First-principles data

## Al on the Si site at the coincidence interface between tetragonal WSi$_{2}$(110) and Ti-terminated TiN(111), one solute atom per 0.71 nm², with TiN strained 1.2% and 0.4% to fit a 4:9 surface-cell match at 0.2° rotation
DFT-r2SCAN results
remark: not checked against measurements; an idealized interface, with no sites tried inside the TiN; the conductor would break within itself first
energy to move a solute from a substitutional site in bulk WSi$_{2}$ to the WSi$_{2}$ fracture surface (negative if bound): -0.10 eV